Formula; System; Theory; Remark; Segregation energy relative to the equivalent site in bulk NiSi (negative if bound), most stable site [eV]
Ni-for-Si substitution at the (110) twin boundary of MnP-structure NiSi; solute coverage 1.47 atoms/nm²; r²SCAN; not checked against measurements; -1.03